Computed values

compound	case	theory	remark	nuclear quadrupole coupling constant of ¹¹B [MHz]
c-BN	C replacing B complexed with a B vacancy, charge +1, spin 3/2, about Cs symmetry, nucleus: B with 4 N at 1.53 to 1.57 Å, 3.08 Å from the atom with the most spin, mean of 2 alike	r²SCAN on HSE06 geometries	the sign means little, as η is near 1	0.26